Q: What does r²SCAN give for a HgBe26Se27(110) slab (F-43m)?
A: The surface energy per unit area is 0.51 J/m2.

Q: What does r²SCAN give for a Cu15Al4Ge(115) slab (P4/mmm)?
A: The surface energy per unit area is 1.38 J/m2.

Q: What does r2SCAN+D4 give for ordered Ta0.5Nb0.5Te2 (P1)?
A: The bulk modulus B0 is 38 GPa.

Q: What does HSE give for Ba4InSbO8 (Cmmm)?
A: The calculated direct gap Eg^dir is 4.35 eV and the calculated band gap in the presence of spin-orbit coupling is 4.21 eV.

Q: What does r²SCAN give for La2Pt2O7 (Fd-3m)?
A: The formation energy from the elements is -2.12 eV per atom.

Q: What does band alignment in G0W0 (on r2SCAN's bands) give for a Pr3TaO4Cl6(10-10) slab (P6_3/m) (remark: 4f levels left out)?
A: The G0W0 ionization potential is 10.23 eV and the electron affinity χ of the lowest-energy surface from G_0W_0 is 3.91 eV.

Task: estimate the r²SCAN result for SnV2O7 (Pa-3).
Answer: calculated energy gap 3.17 eV

Q: What does r²SCAN give for ScAg2Al (Fm-3m)?
A: The shear modulus is 33 GPa and the Young's modulus of elasticity is 90 GPa.

Q: What does r²SCAN give for a dilute Ru solute in La27RuIr17 (P1)?
A: The dopant solution energy is 0.08 eV, the E_sol(dopant) at the solubility limit is 0.08 eV, the volume change per dopant atom is -4.1 Å3 and the solute-vacancy binding energy is -0.10 eV.

Q: What does r2SCAN+rVV10 give for Ag3Zn4F12 (Im-3)?
A: The mass per unit volume is 5.60 g/cc, the decomposition energy (negative if stable) is 25 meV atom⁻¹, the E_coh is 3.51 eV per atom and the DOS(EF) is 0.77 per eV per atom.

Task: estimate the r2SCAN, from the Fermi surface result for MnAl2 (P4/mmm).
Answer: mean plasma energy ħω_p 3.90 eV

Task: estimate the r²SCAN result for a Nd2MgZrO6(111) slab (P2_1/c) (remark: 4f levels left out).
Answer: E_vac − E_VBM 6.17 eV

Q: What does r2SCAN+U give for Rb2V3O8 (P4bm)?
A: The formation energy from the elements is -2.46 eV per atom.

Task: estimate the RPA, on RPBE's structures result for the (01-12) surface of L11 PtCu (R-3m) (sites: 1).
Answer: O adsorption energy (RPA) 0.80 eV

Task: estimate the GGA-PBEsol result for Ca3Pd4Ge4 (Immm).
Answer: net magnetization 0.00 μB per atom

Q: What does r2SCAN+U give for Mn2V3O8 (C2/m)?
A: The formation energy of a surface O vacancy is 3.96 eV.

Task: estimate the HSE result for LiVMoO6 (P21/m).
Answer: calculated direct gap Eg^dir 4.27 eV, mass per unit volume 3.91 g/cc and decomposition energy (negative if stable) 30 meV atom⁻¹

Task: estimate the r²SCAN result for IrW23N48 (C222) (remark: the magnetic order is undecided).
Answer: net magnetization 0.01 μB per atom

Q: What does r2SCAN+rVV10 give for Mg2CdSe3 (Cc)?
A: The shear modulus is 16 GPa and the Young's modulus of elasticity is 44 GPa.

Q: What does r²SCAN give for ordered Sr0.25Ca0.75O (Cmmm)?
A: The formation energy from the elements is -3.13 eV per atom.

Q: What does the study of adsorption in HSE06+D4 (starting from r2SCAN's structures) give for the (001) surface of Hf5BN4 (I4/m)?
A: The ΔE_H* (HSE06+D4) is -0.23 eV.

Q: What does r2SCAN, with faces that a learned potential relaxed and DFT didn't give for TaTc (Pm-3m)?
A: The energy of formation of a 5 nm nanocrystal based on surface slabs optimised with an ML potential instead of DFT is -0.102 eV per atom.

Task: estimate the the study of a defect in HSE06 (with r2SCAN+rVV10's lattice and size correction) result for tellurium-site ruthenium in ReTe2 (P-1).
Answer: HSE06 acceptor ionisation energy of the defect, measured from the top of the valence band 0.77 eV and depth of the deepest CTL from the closest band edge (HSE06 hybrid functional) 0.09 eV

Q: What does r²SCAN give for BaTiTeO6 (P-31c)?
A: The atomic volume is 15.1 A^3/atom.